First-principles data

* amorphous Ga-Zn mixed oxide with a molar Ga-to-Zn ratio of 1:2, O atom (bonded to 1 Ga and 2 Zn at 1.82 to 1.96 Å) (the lower in coupling of 2 such), defect-free, quenched sample 5: DFT (r2SCAN) (remark: such values missed their lab check; a learned potential made the glass) ¹⁷O quadrupole coupling C_Q (eQV_zz/h) 4.81 MHz, quadrupole asymmetry parameter η 0.61
* amorphous In-Ga-Zn-O (In:Ga:Zn = 3:2:1), O atom (bonded to 1 In, 1 Ga and 1 Zn; 2.97 Å from the defect) at an O vacancy (charge 0; the missing O was bonded to 2 In, 1 Ga and 1 Zn; nearest metals Zn at 1.5 Å, Ga at 1.7 Å, In at 2.2 Å, In at 2.7 Å and In at 3.2 Å): HSE06 on r2SCAN geometries (remark: such values missed their lab check; a learned potential made the glass) ¹⁷O quadrupole coupling C_Q (eQV_zz/h) 3.76 MHz
* amorphous In-Zn mixed oxide with a molar In-to-Zn ratio of 1:2, O atom (bonded to 1 In and 3 Zn; 3.22 Å from the defect) at an O vacancy holding one H (charge +1; as H on metal; the missing O was bonded to 4 Zn; nearest metals Zn at 1.8 Å, Zn at 1.8 Å, Zn at 2.0 Å, Zn at 2.4 Å and Zn at 3.1 Å): HSE06 on r2SCAN geometries (remark: such values missed their lab check; a learned potential made the glass) ¹⁷O quadrupole coupling C_Q (eQV_zz/h) 3.50 MHz
* amorphous In-Ga mixed oxide with a molar In-to-Ga ratio of 2:1, O atom (bonded to 4 In; 3.93 Å from the defect) at interstitial H (charge -1; as a hydroxyl; nearest metals Ga at 2.6 Å, In at 2.7 Å, In at 2.7 Å, In at 2.8 Å and Ga at 3.0 Å): HSE06 on r2SCAN geometries (remark: such values missed their lab check; a learned potential made the glass; it may ionize in a larger cell; metals trap two of the electrons, and in HSE06 such forms are almost never as stable as charge +1) ¹⁷O quadrupole coupling C_Q (eQV_zz/h) 1.71 MHz
* amorphous In-Zn mixed oxide with a molar In-to-Zn ratio of 1:5, O atom (bonded to 4 Zn; 3.30 Å from the defect) at interstitial H (charge +1; as a hydroxyl; nearest metals Zn at 2.3 Å, Zn at 2.4 Å, Zn at 2.6 Å, Zn at 2.7 Å and Zn at 2.8 Å): DFT (r2SCAN) (remark: such values missed their lab check; a learned potential made the glass; includes a lasting rearrangement of the glass) ¹⁷O quadrupole coupling C_Q (eQV_zz/h) -2.22 MHz, quadrupole asymmetry parameter η 0.36
* amorphous In-Ga-Zn-O (In:Ga:Zn = 5:1:6), O atom (bonded to 1 In and 3 Zn; 2.86 Å from the defect) at an O vacancy (charge 0; the missing O was bonded to 2 In and 2 Zn; nearest metals In at 1.7 Å, Zn at 1.7 Å, In at 2.4 Å, Zn at 2.7 Å and Zn at 3.1 Å): LAK on r2SCAN geometries (remark: such values missed their lab check; a learned potential made the glass; the sign means little, as η is near 1) ¹⁷O quadrupole coupling C_Q (eQV_zz/h) 2.69 MHz
* amorphous In-Ga-Zn oxide (In:Ga:Zn = 1:3:6), O atom (of a hydroxyl; neighbours Zn at 1.96 Å (which has 3 O), In at 2.12 Å (6 O); H at 0.984 Å; 0.98 Å from the defect) at interstitial H (charge -1; as a hydroxyl; nearest metals Zn at 2.3 Å, Zn at 2.3 Å, Zn at 2.6 Å, Zn at 2.7 Å and In at 2.8 Å): LAK on r2SCAN geometries (remark: such values missed their lab check; a learned potential made the glass; metals trap two of the electrons, and in HSE06 such forms are almost never as stable as charge +1; the sign means little, as η is near 1) ¹⁷O quadrupole coupling C_Q (eQV_zz/h) 5.29 MHz, quadrupole asymmetry parameter η 0.99
* amorphous In-Ga-Zn-O (In:Ga:Zn = 2:1:3), O atom (bonded to 3 In and 1 Ga; 2.83 Å from the defect) at an O vacancy holding one H (charge -1; as H on metal; the missing O was bonded to 2 In, 1 Ga and 1 Zn; nearest metals In at 2.0 Å, In at 2.2 Å, Zn at 2.5 Å, Ga at 3.0 Å and Zn at 3.1 Å): DFT (r2SCAN) (remark: such values missed their lab check; a learned potential made the glass; metals trap two of the electrons, and in HSE06 such forms are almost never as stable as charge +1; the sign means little, as η is near 1) ¹⁷O quadrupole coupling C_Q (eQV_zz/h) 3.12 MHz, quadrupole asymmetry parameter η 0.93
* amorphous In-Ga oxide (In:Ga = 1:5), O atom (bonded to 1 In and 2 Ga; 3.75 Å from the defect) at an O vacancy with one H 3.0 Å away (charge -1; as H on metal; the missing O was bonded to 3 Ga; the metals nearest to the vacant site are Ga at 1.4 Å, Ga at 1.7 Å, Ga at 2.2 Å, Ga at 3.5 Å and Ga at 3.5 Å): DFT (r2SCAN) (remark: such values missed their lab check; a learned potential made the glass; metals trap two of the electrons, and in HSE06 such forms are almost never as stable as charge +1; includes a lasting rearrangement of the glass) ¹⁷O quadrupole coupling C_Q (eQV_zz/h) 5.29 MHz, quadrupole asymmetry parameter η 0.20
* amorphous In-Ga mixed oxide with a molar In-to-Ga ratio of 1:1, O atom (bonded to 2 In and 1 Ga; 2.91 Å from the defect) at interstitial H (charge -1; as H on metal; nearest metals In at 1.8 Å, In at 2.0 Å, Ga at 3.1 Å, Ga at 3.5 Å and Ga at 3.7 Å): HSE06 on r2SCAN geometries (remark: such values missed their lab check; a learned potential made the glass; usually not the lowest form at this charge) ¹⁷O quadrupole coupling C_Q (eQV_zz/h) 4.63 MHz
* amorphous In-Ga oxide (In:Ga = 3:1), O atom (bonded to 3 In and 1 Ga at 1.87 to 2.46 Å), defect-free, quenched sample 7: HSE06 on r2SCAN geometries (remark: such values missed their lab check; a learned potential made the glass; the sign means little, as η is near 1) ¹⁷O quadrupole coupling C_Q (eQV_zz/h) -2.64 MHz
* a-Ga2O3, O atom (bonded to 3 Ga; 2.17 Å from the defect) at interstitial H (charge +1; as a hydroxyl; nearest metals Ga at 2.4 Å, Ga at 2.5 Å, Ga at 3.0 Å, Ga at 3.1 Å and Ga at 3.2 Å): DFT (r2SCAN) (remark: such values missed their lab check; a learned potential made the glass; the sign means little, as η is near 1) ¹⁷O quadrupole coupling C_Q (eQV_zz/h) -4.70 MHz, quadrupole asymmetry parameter η 0.91
* amorphous In-Ga-Zn oxide (In:Ga:Zn = 1:1:4), O atom (bonded to 4 Zn; 2.79 Å from the defect) at an O vacancy with one H 2.1 Å away (charge -1; as H on metal; the missing O was bonded to 1 Ga and 2 Zn; the metals nearest to the vacant site are Ga at 1.5 Å, Zn at 1.6 Å, Zn at 1.9 Å, Ga at 3.3 Å and Zn at 3.4 Å): DFT (r2SCAN) (remark: such values missed their lab check; a learned potential made the glass; it may ionize in a larger cell; metals trap two of the electrons, and in HSE06 such forms are almost never as stable as charge +1) ¹⁷O quadrupole coupling C_Q (eQV_zz/h) 2.54 MHz, quadrupole asymmetry parameter η 0.85
* a-In2O3, O atom (bonded to 3 In; 3.57 Å from the defect) at an O vacancy holding two H (charge 0; as two H on metals; the missing O was bonded to 4 In; nearest metals In at 2.1 Å, In at 2.2 Å, In at 2.4 Å, In at 2.9 Å and In at 3.9 Å): LAK on r2SCAN geometries (remark: such values missed their lab check; a learned potential made the glass) ¹⁷O quadrupole coupling C_Q (eQV_zz/h) 5.21 MHz
* amorphous Ga-Zn mixed oxide with a molar Ga-to-Zn ratio of 2:1, O atom (bonded to 3 Ga at 1.84 to 1.96 Å), defect-free, quenched sample 8: HSE06 on r2SCAN geometries (remark: such values missed their lab check; a learned potential made the glass) ¹⁷O quadrupole coupling C_Q (eQV_zz/h) 4.96 MHz
* amorphous In-Ga-Zn-O (In:Ga:Zn = 2:1:2), O atom (bonded to 2 In and 1 Zn; 3.99 Å from the defect) at an O vacancy holding one H (charge -1; as H on metal; the missing O was bonded to 1 In, 1 Ga and 1 Zn; nearest metals Ga at 1.5 Å, Zn at 1.9 Å, In at 2.0 Å, Zn at 3.4 Å and Zn at 3.7 Å): DFT (r2SCAN) (remark: such values missed their lab check; a learned potential made the glass; it may ionize in a larger cell; metals trap two of the electrons, and in HSE06 such forms are almost never as stable as charge +1) ¹⁷O quadrupole coupling C_Q (eQV_zz/h) 4.90 MHz, quadrupole asymmetry parameter η 0.77
* amorphous In-Ga-Zn-O (In:Ga:Zn = 1:2:1), O atom (bonded to 1 In, 1 Ga and 2 Zn; 3.43 Å from the defect) at interstitial H (charge -1; as a hydroxyl; nearest metals Ga at 2.5 Å, Ga at 2.5 Å, Ga at 2.8 Å, In at 2.8 Å and In at 3.0 Å): HSE06 on r2SCAN geometries (remark: such values missed their lab check; a learned potential made the glass; it may ionize in a larger cell; metals trap two of the electrons, and in HSE06 such forms are almost never as stable as charge +1; includes a lasting rearrangement of the glass; the sign means little, as η is near 1) ¹⁷O quadrupole coupling C_Q (eQV_zz/h) -3.62 MHz
* amorphous Ga-Zn mixed oxide with a molar Ga-to-Zn ratio of 5:1, O atom (bonded to 3 Ga at 1.82 to 2.07 Å), defect-free, quenched sample 4: HSE06 on r2SCAN geometries (remark: such values missed their lab check; a learned potential made the glass) ¹⁷O quadrupole coupling C_Q (eQV_zz/h) 5.87 MHz
* amorphous Ga-Zn mixed oxide with a molar Ga-to-Zn ratio of 1:5, O atom (bonded to 1 Ga and 2 Zn; 3.59 Å from the defect) at interstitial H (charge -1; as H on metal; nearest metals Zn at 1.7 Å, Zn at 1.8 Å, Zn at 2.8 Å, Zn at 3.3 Å and Zn at 3.4 Å): LAK on r2SCAN geometries (remark: such values missed their lab check; a learned potential made the glass; usually not the lowest form at this charge) ¹⁷O quadrupole coupling C_Q (eQV_zz/h) 4.02 MHz
* amorphous In-Ga-Zn-O (In:Ga:Zn = 1:4:1), O atom (bonded to 3 Ga; 3.67 Å from the defect) at interstitial H (charge +1; as a hydroxyl; nearest metals Ga at 2.4 Å, In at 2.8 Å, Ga at 2.8 Å, Ga at 3.0 Å and In at 3.1 Å): LAK on r2SCAN geometries (remark: such values missed their lab check; a learned potential made the glass) ¹⁷O quadrupole coupling C_Q (eQV_zz/h) 4.00 MHz
* amorphous In-Zn oxide (In:Zn = 1:1), O atom (bonded to 4 In; 3.10 Å from the defect) at an O vacancy holding one H (charge -1; as H on metal; the missing O was bonded to 3 In; nearest metals In at 2.1 Å, In at 2.2 Å, In at 2.3 Å, Zn at 3.1 Å and Zn at 3.2 Å): HSE06 on r2SCAN geometries (remark: such values missed their lab check; a learned potential made the glass; it may ionize in a larger cell; metals trap two of the electrons, and in HSE06 such forms are almost never as stable as charge +1) ¹⁷O quadrupole coupling C_Q (eQV_zz/h) -4.36 MHz
* amorphous In-Zn mixed oxide with a molar In-to-Zn ratio of 2:1, O atom (bonded to 3 In and 1 Zn at 1.97 to 2.27 Å), defect-free, quenched sample 4: DFT (r2SCAN) (remark: such values missed their lab check; a learned potential made the glass) ¹⁷O quadrupole coupling C_Q (eQV_zz/h) -2.15 MHz, quadrupole asymmetry parameter η 0.64
* amorphous In-Ga-Zn-O (In:Ga:Zn = 3:1:1), O atom (bonded to 4 In; 2.98 Å from the defect) at interstitial H (charge -1; as a hydroxyl; nearest metals Zn at 2.5 Å, In at 2.6 Å, In at 2.6 Å, Ga at 2.6 Å and In at 2.9 Å): DFT (r2SCAN) (remark: such values missed their lab check; a learned potential made the glass; metals trap two of the electrons, and in HSE06 such forms are almost never as stable as charge +1; includes a lasting rearrangement of the glass) ¹⁷O quadrupole coupling C_Q (eQV_zz/h) 2.00 MHz, quadrupole asymmetry parameter η 0.26
* amorphous In-Ga mixed oxide with a molar In-to-Ga ratio of 1:2, O atom (bonded to 1 In and 3 Ga; 2.75 Å from the defect) at an O vacancy holding two H (charge +2; as one H on metal and a hydroxyl; the missing O was bonded to 1 In and 2 Ga; nearest metals Ga at 1.9 Å, In at 2.2 Å, Ga at 2.5 Å, Ga at 2.8 Å and Ga at 3.6 Å): HSE06 on r2SCAN geometries (remark: such values missed their lab check; a learned potential made the glass) ¹⁷O quadrupole coupling C_Q (eQV_zz/h) 2.15 MHz
* amorphous In-Ga-Zn-O (In:Ga:Zn = 10:1:1), O atom (bonded to 1 In, 1 Ga and 1 Zn; 2.85 Å from the defect) at interstitial H (charge -1; as a hydroxyl; nearest metals Ga at 2.5 Å, In at 2.7 Å, In at 2.9 Å, In at 2.9 Å and In at 2.9 Å): DFT (r2SCAN) (remark: such values missed their lab check; a learned potential made the glass; metals trap two of the electrons, and in HSE06 such forms are almost never as stable as charge +1; the sign means little, as η is near 1) ¹⁷O quadrupole coupling C_Q (eQV_zz/h) -4.09 MHz, quadrupole asymmetry parameter η 0.96
* a-InGaZnO4, O atom (bonded to 2 In and 1 Ga; 3.99 Å from the defect) at interstitial H (charge +1; as a hydroxyl; nearest metals Ga at 2.5 Å, Ga at 2.5 Å, In at 2.8 Å, In at 2.8 Å and Ga at 3.2 Å): HSE06 on r2SCAN geometries (remark: such values missed their lab check; a learned potential made the glass; includes a lasting rearrangement of the glass) ¹⁷O quadrupole coupling C_Q (eQV_zz/h) 5.54 MHz
* amorphous In-Zn mixed oxide with a molar In-to-Zn ratio of 5:1, O atom (bonded to 4 In at 2.13 to 2.32 Å), defect-free, quenched sample 5: DFT (r2SCAN) (remark: such values missed their lab check; a learned potential made the glass) ¹⁷O quadrupole coupling C_Q (eQV_zz/h) -3.38 MHz, quadrupole asymmetry parameter η 0.70
* amorphous In-Ga-Zn oxide (In:Ga:Zn = 1:3:2), O atom (bonded to 1 Ga and 3 Zn; 3.45 Å from the defect) at an O vacancy (charge +2; the missing O was bonded to 2 Ga and 1 Zn; nearest metals Ga at 2.0 Å, Zn at 2.2 Å, Ga at 2.2 Å, Ga at 2.9 Å and Ga at 2.9 Å): HSE06 on r2SCAN geometries (remark: such values missed their lab check; a learned potential made the glass) ¹⁷O quadrupole coupling C_Q (eQV_zz/h) 4.67 MHz
* amorphous In-Ga-Zn oxide (In:Ga:Zn = 5:1:3), O atom (of a hydroxyl; neighbours In at 2.18 Å (which has 5 O), In at 2.20 Å (6 O), Zn at 2.38 Å (5 O); H at 0.998 Å; 1.0 Å from the defect) at interstitial H (charge +1; as a hydroxyl; nearest metals Zn at 2.4 Å, Ga at 2.4 Å, In at 2.4 Å, In at 2.5 Å and Zn at 2.6 Å): HSE06 on r2SCAN geometries (remark: such values missed their lab check; a learned potential made the glass) ¹⁷O quadrupole coupling C_Q (eQV_zz/h) -3.96 MHz, quadrupole asymmetry parameter η 0.73
* amorphous Ga-Zn mixed oxide with a molar Ga-to-Zn ratio of 1:1, O atom (bonded to 2 Ga and 1 Zn at 1.84 to 2.01 Å) (the higher in coupling of 2 such), defect-free, quenched sample 8: HSE06 on r2SCAN geometries (remark: such values missed their lab check; a learned potential made the glass) ¹⁷O quadrupole coupling C_Q (eQV_zz/h) 4.99 MHz
* amorphous In-Ga-Zn oxide (In:Ga:Zn = 2:1:1), O atom (bonded to 2 In and 2 Zn; 3.57 Å from the defect) at an O vacancy (charge +2; the missing O was bonded to 3 In and 1 Ga; nearest metals In at 2.2 Å, In at 2.3 Å, Ga at 2.4 Å, In at 2.5 Å and In at 3.3 Å): DFT (r2SCAN) (remark: such values missed their lab check; a learned potential made the glass) ¹⁷O quadrupole coupling C_Q (eQV_zz/h) 2.12 MHz, quadrupole asymmetry parameter η 0.32